formula, symmetry, functional, result
chromium gallium boride Cr2GaB, #194, r²SCAN, density 6.813 g/cm³; mean distance to the nearest neighbour 2.153 Å; lattice constant a 2.901 Å; lattice constant c 12.34 Å; mean distance from the Ga site to its 12 nearest neighbours 2.747 Å
InGa4Sb5, R3m, r²SCAN, density 5.532 g/cm³; mean distance to the nearest neighbour 2.669 Å; lattice constant a 4.398 Å; lattice constant c 53.90 Å; mean distance from the Sb site to its 4 nearest neighbours 2.695 Å
cesium rubidium lithium iodide CsRbLi3I5, #8, PBEsol, density 4.008 g/cm³; mean distance to the nearest neighbour 2.941 Å; lattice constant a 16.15 Å; lattice constant b 4.622 Å; lattice constant c 10.77 Å; β of the conventional cell 115.7 °
Nb4Cr, R-3m, r²SCAN, density 8.430 g/cm³; mean distance to the nearest neighbour 2.727 Å; lattice constant a 4.487 Å; lattice constant c 14.36 Å; mean distance from the Nb site to its first shell of neighbours 2.904 Å